Compound & Space group & Case & Method & Remark & Result \\
\hline
bare (010) β-Ga2O3 & - & surface Ga atom (bonded to 3 O, and to Cl of the adsorbate; 0.1 Å below the adsorbate-free surface's top heavy atom; Ga-O 1.76 to 1.87 Å, Ga-adsorbate Cl 2.41 Å; one of 2 alike) beside reacted SiHCl3 (split into Cl2HSi (on Ga and O) and Cl (on Ga)), surface concentration Γ = 0.73 nm⁻² & HSE06 ΔSCF on r2SCAN+rVV10 geometries & its lab check passed, but had no case like this; the surface is metastable, as it has a lower form; other products may be lower & E_B(Ga 2p3/2) − E_B(substrate Ga 2p3/2) 0.17 eV \\
amorphous indium gallium zinc oxide with an atomic ratio of In:Ga:Zn = 5:1:6 & - & In atom (bonded to 4 O; to 5 O without the defect; 2.40 Å from the defect) at an O vacancy (charge +2; the missing O was bonded to 2 In and 1 Ga; nearest metals Ga at 1.8 Å, In at 2.4 Å, In at 2.6 Å, Zn at 3.2 Å and In at 3.5 Å) & HSE06 on r2SCAN geometries & such values missed their lab check, which had only other elements; a learned potential made the glass & ¹¹⁵In nuclear quadrupole coupling constant (C_Q) -234 MHz \\
wurtzite AlN & P63mc & interstitial N, net spin 0 μB at charge +3 and 1 μB at charge +2 & r²SCAN & one charge would lose its carrier to a band; this method missed its lab check & (2+/3+) level relative to the valence band maximum -0.48 eV; (2+/3+) level's depth below the conduction band minimum 5.39 eV \\
ZnO & - & Al_Zn-V_Zn complex, charge -1, C1 symmetry, local vibrational mode: the 7th highest of 7 found about its light atoms, in a phonon gap & r²SCAN & its lab check passed, but had no case like this; the defect has a further local mode, which wasn't calculated & harmonic frequency ω 311 cm⁻¹ \\
zircon-type ZrSiO4 & - & F_O-V_Si complex, q = 0, S = 1/2, approximate Cs symmetry & DD-PBE0 on HSE06 geometries & - & N↑ − N↓ summed over all F atoms 0.00 electrons; N↑ − N↓ summed over all O atoms 1.02 electrons; N↑ − N↓ summed over all Si atoms 0.00 electrons; N↑ − N↓ summed over all Zr atoms -0.02 electrons \\
bare α-Al2O3(0001) & - & reaction SiCl4 → SiCl3* + Cl* (dissociative adsorption), simulation cell of area 1.37 nm² & r2SCAN+rVV10 & - & saddle-point distance R(Si···O) of the bond formed in the reaction 2.47 Å; saddle-point distance R(Cl···Al) of the bond formed in the reaction 2.32 Å; saddle-point distance R(Si···Cl) of the bond broken in the reaction 2.12 Å; lower bound on the imaginary frequency of the transition state 215 cm⁻¹ \\
interfacial diffusion of B at the Mo(110)/TiN(111) coincidence interface with Ti-terminated TiN & - & 14:13 coincidence cell, rotation angle 0.8°, TiN strained by 0.2% and -2.7% & PBEsol & the same calculation in r2SCAN missed its lab check; an idealized interface & activation enthalpy of diffusion in the [-111] direction, including any defect formation enthalpy 2.22 eV; activation enthalpy of diffusion in the [1-12] direction, including any defect formation enthalpy 2.22 eV; activation energy in the easiest direction minus the bulk value 0.98 eV; activation energy of the triple product sδD_gb minus that of bulk diffusion (easiest direction) -0.89 eV \\
In2O3 (amorphous) & - & In atom (bonded to 5 O; to 6 O without the defect; 2.25 Å from the defect) at an O vacancy (charge 0; the missing O was bonded to 4 In; nearest metals In at 1.7 Å, In at 2.2 Å, In at 2.3 Å, In at 2.6 Å and In at 3.8 Å) & r²SCAN & not checked against measurements; a learned potential made the glass; it may ionize in a larger cell; includes a lasting rearrangement of the glass; with the core hole its sign may differ & In 1s binding energy shift without final-state effects, relative to the In average in the defect-free film 0.43 eV; initial-state In 1s core-level shift (CLS) from the same atom's binding energy in the pristine structure 0.31 eV \\
OH-terminated α-cristobalite SiO2(101) with 4.9 single Si-OH groups per nm² & - & band of the N-C stretch of CH3 bonded to N (mixed with the C-C stretch of CH3 bonded to C; one mode per cell) at the reacting site before the step O-Hf(NEtMe)(OH)2* + H2O → O-Hf(OH)3* + HNEtMe (earlier: Hf(NEtMe)4 binds at O-H and loses NEtMe as HNEtMe, then H2O replaces the grafted group's NEtMe with OH, releasing HNEtMe (twice)), simulation cell of 1.6 nm² & r2SCAN+rVV10 & not checked against measurements & infrared band strength per cell for out-of-plane polarisation 79 km/mol \\
Ge(110) with a single hydrogen atom chemisorbed on each first-layer germanium atom & - & etch step (*Ge)(*GeH)GeF2 + HF(g) + H2O(g) → (*GeH)GeF3 + *GeH + H2O(g) (HF breaking the Ge-Ge back bond, with H2O as the proton's relay; once the site has reacted with 1 HF), in-plane cell area of 1.36 nm² & RPBE//r2SCAN+rVV10 & not checked against measurements & co-adsorption energy of the two reactant molecules (negative if bound) -0.46 eV; reaction energy from separated reactants to separated products at the most favorable site found -0.59 eV \\
LaF3(0001) & - & ligand transfer F* + TiCl4 → Cl* + TiFCl3, which hands Cl to a top La atom (originally bonded to 9 F; already with 2 Cl in place of as many F), cell area 1.33 nm² & ωB97M-V//r2SCAN+rVV10 & not checked against measurements & adsorption energy of the reactant in the initial state, negative when bound -1.30 eV \\
MgCp2 adsorbed on bare θ-TaN(0001), ending in Ta & - & coverage 1.12 × 10¹⁴ cm⁻², molecular state & vdW-DF2 & the same calculation in r2SCAN+rVV10 missed its lab check; partly dissociated, with a bond stretched by over 18%; the surface is metastable, as it has a lower form; at best metastable, as a reacted form is lower in r2SCAN+rVV10 & binding energy to the surface (negative if bound) -1.92 eV \\
wurtzite GaN & P63mc & Cd on Ga's site next to interstitial H, in its lowest form at each charge & HSE06 & not checked against measurements & defect relaxation volume for q = 0 11.1 Å3; slope of the defect formation energy versus biaxial strain in the (001) plane (tensile positive) for charge state 0 -196 meV/%; lowest slope of formation energy vs. tensile strain among defect orientations, uniaxial stress along [100], charge 0 -92 meV/%; dE_f/dε for uniaxial stress ∥ [100] (ε > 0 in tension, q = 0, max. over orientations) -54 meV/% \\
amorphous phase of InGaZnO4 & - & reaction Ga-O + CH3OH → Ga-OCH3 + H-O of one molecule with one Ga-O bond, at one 1.91 Å bond picked for a low transition state, with the attacked Ga bonded to 5 O, and the leaving O to 2 Ga and 1 In at angles of 104° and 105° to the bond, with the molecule beside it, before it reacts & r2SCAN+rVV10 & a learned potential made the glass; other bonds change too & distance between the attacked Ga and the leaving O 1.95 Å; distance of the molecule's oxygen atom from the attacked gallium atom 2.93 Å; distance d(O–H) between the molecule's O and the H being transferred 1.01 Å; distance between the leaving O and the transferred H 1.58 Å \\
diffusion of the pair of substitutional S and a vacancy on Si sites in bulk C54 TiSi2 & - & - & r2SCAN+rVV10 & the same calculation in r2SCAN missed its lab check & activation barrier for migration 0.91 eV \\
amorphous gallium zinc oxide with an atomic Ga:Zn ratio of 1:1 & - & Zn atom (with a share of the trapped electrons; neighbours O at 2.00, 2.09 and 2.17 Å; nearest metal Ga at 2.44 Å; 5.45 Å from the defect) at an O vacancy holding one H (charge -1; as H on metal; the missing O was bonded to 2 Ga and 1 Zn; nearest metals Zn at 1.7 Å, Ga at 1.9 Å, Zn at 2.5 Å, Zn at 3.0 Å and Ga at 3.1 Å) & r²SCAN & not checked against measurements; a learned potential made the glass; metals trap two of the electrons; includes a lasting rearrangement of the glass; without the cell's charged background, about 0.2 eV higher per unit of positive charge; with the core hole its sign may differ & Zn 1s binding energy shift without final-state effects, relative to the Zn average in the defect-free film 0.61 eV; initial-state Zn 1s core-level shift (CLS) from the same atom's binding energy in the pristine structure 0.36 eV \\
reaction Ti(N(CH3)2)Cl* → TiCl* + N(CH3)2* on N/Ti-terminated TiN(100) & - & - & optB88-vdW//rev-vdW-DF2 & the same calculation in rev-vdW-DF2 missed its lab check; an earlier saddle may be higher & activation energy (E_a) relative to the adsorbed reactant state 1.80 eV \\
rutile SnO2 & - & N_O-Zn_Sn complex, charge -2, spin 1/2, about C2v symmetry, nucleus: O with 2 Sn at 1.98 to 2.00 Å and 1 Zn at 2.14 Å, 2.95 Å from the atom with the most spin, mean of 4 alike & PBEsol on HSE06 geometries & the sign means little, as η is near 1 & ¹⁷O quadrupole coupling constant 5.74 MHz \\
all-amorphous HfO2-on-In2O3 stack & - & O atom (bonded to 1 H at 1.03 Å and 3 In at 2.15 to 2.22 Å; bonded to the added H; 5.0 Å into the amorphous In2O3 from the interface) at N on O's site with added H (charge +6; 4.6 Å into the amorphous In2O3 from the interface) in a stack & HSE06 ΔSCF & atoms' shifts narrowly missed their lab check; one small model of the interface; includes a wider rearrangement of the stack; an unsure alignment; atoms move off their sites & defect-induced shift in the O 1s binding energy of the same atom 1.64 eV \\
a bilayer of GaSe-type Ga2SSe (S-Ga-Ga-Se from the bottom) on PtSe2 sliding from AbC AbbA to AbC BccB stacking & - & sites lettered from the bottom, anions in capitals, strained to a common lattice & rev-vdW-DF2 & not checked against measurements & unit cell length a 3.702 Å; change in the electrostatic potential rise from the vacuum below to the vacuum above -79.9 mV; out-of-plane 2D switchable polarisation (magnitude of ΔP_z/2) 0.354 pC/m \\
reorganized form of the bare monoclinic ZrO2 (001) facet after removal of 2.8 O/nm² and addition of 2 F in place of each & - & cell area 1.07 nm² & r2SCAN+rVV10 & - & vacuum-referenced VBM of the slab's upper half -8.00 eV; lowest unoccupied state in the upper half of the slab, referenced to the vacuum level -3.49 eV \\
AlAs & - & O_As-Si_Al complex, charge 0, C3v symmetry, local vibrational mode: the 2nd highest of 8, mostly of atoms other than the defect's O and Si & PBEsol at r2SCAN's lattice & may lie within the host's longitudinal optical band & harmonic wavenumber for a supercell of 64 lattice sites with single-k-point sampling 409 cm⁻¹ \\
intermediate of the gas-phase protolysis Ti(N(CH3)2)3Cp + HI → Ti(N(CH3)2)2CpI + HN(CH3)2 & - & singlet spin state, no reacting bonds other than Ti–N (old) and H–N (new) & r2SCAN-D4//ωB97X-D3(BJ) & not checked against measurements & H − H(separated reactants) at 298 K -105.1 kJ/mol \\
gaseous Sn(hmds)(OH) & - & name: (bis(trimethylsilyl)amido)(hydroxo)tin & binary-encounter-Bethe (BEB) theory on Hartree-Fock orbitals with an ωB97M-V threshold & not checked against measurements & total electron ionization cross section at 10 eV 0.421 Å²; total electron ionization cross section at 12 eV 1.34 Å²; total electron ionization cross section at 15 eV 4.04 Å²; total electron ionization cross section at 20 eV 11.3 Å²; total electron ionization cross section at 30 eV 21.5 Å²; total electron ionization cross section at 50 eV 29.5 Å² \\
Si(001) 2×1 surface without co-adsorbates & - & reaction F* + H* → HF(g) (recombinative desorption) at facing atoms of two dimer rows (Ge-F and Ge-H), surface supercell of 2.36 nm² & transition-state theory on HSE06-D3(BJ)//r2SCAN+rVV10 & r2SCAN+rVV10 missed its lab check on barriers; a state with two lone dangling bonds may have a lower, spin-polarized form & log10 of the rate constant in s⁻¹ at 400 °C -0.3; log10 of the rate constant in s⁻¹ at 600 °C 2.9; log10 of the rate constant in s⁻¹ at 800 °C 4.9; log10 of the rate constant in s⁻¹ at 1000 °C 6.3 \\
(10-10) face of beta-Si3N4 carrying 4.5 NH2 and 4.5 NH groups per square nanometer & - & etch step (*N)3Si(NH2) + HF(g) + H2O(g) → (*N)3SiF + H2O(g) + NH3(g) (HF replacing NH2, with H2O as the proton's relay), in-plane cell area of 1.32 nm² & HSE06-D3(BJ)//r2SCAN+rVV10 & not checked against measurements; a proton is already shared or passed in the adsorbed state & co-adsorption energy of the two reactant molecules (negative if bound) -1.70 eV \\
NH2O⁻ (aq) cleavage of Si-H at an edge SiH-H group of a 10-atom, H-passivated silicon cage representing a (100) surface & - & 3 extra explicit H2O, [etchant] = 1 M, associative pathway & ωB97M-V/SMD//B3LYP-D4 & this method missed its lab check & electronic energy change on forming the reactant complex from the isolated reactants -30.6 kJ/mol; electronic energy of TS1 (Si–O bond formation) relative to the isolated reactants -42.7 kJ/mol; electronic energy change on forming the intermediate adduct from the isolated reactants -58.9 kJ/mol; electronic energy of the second transition state (Si–H bond breaking with hydrogen transfer) with respect to the isolated reactants 8.8 kJ/mol; product complex (PC) electronic energy relative to infinitely separated reactants -99.1 kJ/mol \\
layered hexagonal (held flat) AlN with Li on 4.17% of the cation sites and Ta on 4.17% of the cation sites & - & stress-free, one quasi-random Al44Li2Ta2N48 cell & PBEsol & not checked against measurements & unit-cell edge length a 3.318 Å; lattice parameter c 4.171 Å \\
P-site vacancy with F added, near the interface of Al2O3 on InP(001) terminated by In & - & 2.0 Å into the InP from interface 1, its upper cation-terminated (001) face against Al2O3 & r²SCAN & one site in one model; a metastable level in HSE06; includes a wider rearrangement of the stack; its depth differs with its charge; the same calculation in HSE06 missed its lab check & E_t − E_v (+2/+1), InP 0.38 eV \\
PtCl2(CO)2 + SiHCl3 → PtH(SiCl3)Cl2(CO)2 (gas phase, oxidative addition) & - & - & transition-state theory with Eckart tunneling on ωB97M-V//ωB97X-D3(BJ) & this method missed its lab check on rates; may be far slower at low pressure & log₁₀ of the rate coefficient in cm³ molecule⁻¹ s⁻¹ at 100 °C in the high-pressure limit -28.9; log₁₀ of the rate coefficient in cm³ molecule⁻¹ s⁻¹ at 200 °C in the high-pressure limit -26.0; log₁₀ of the rate coefficient in cm³ molecule⁻¹ s⁻¹ at 300 °C in the high-pressure limit -24.0; log₁₀ of the rate coefficient in cm³ molecule⁻¹ s⁻¹ at 400 °C in the high-pressure limit -22.6 \\
RuSi & Pm-3m & under a constant hydrostatic tension of 2 GPa, in shear on (110) along [001], other stresses relaxed, stress and strain counted from the hydrostatic state & r²SCAN & not checked against measurements; approximate; only a few wavevectors were tested & true stress at the onset of the first instability (soft phonon mode) 10.2 GPa; γ_eng at first instability 11.5 % \\
amorphous In-Ga-Zn oxide (In:Ga:Zn = 10:1:1) & - & Ga atom (neighbours O at 1.83, 1.85 and 1.87 Å; H at 1.63 Å; nearest metal Ga at 2.98 Å; 1.63 Å from the defect) at an O vacancy holding one H (charge +1; as H on metal; the missing O was bonded to 2 Ga and 1 Zn; nearest metals Ga at 1.8 Å, Zn at 1.9 Å, Ga at 2.8 Å, Ga at 3.2 Å and In at 3.5 Å) & r²SCAN & such values missed their lab check; a learned potential made the glass & ⁷¹Ga quadrupole coupling constant (C_Q) -6.7 MHz; asymmetry parameter of the nuclear quadrupole interaction 0.11 \\